Computed values

tetragonal Sc₂CoIn in P4/mmm by r2SCAN meta-GGA -> average volume per atom 19.1 Å³ per atom